amorphous Si71H29 at 2.209 g/cm³; r²SCAN+rVV10 (remark: a learned potential made the glass); mean coordination 4.002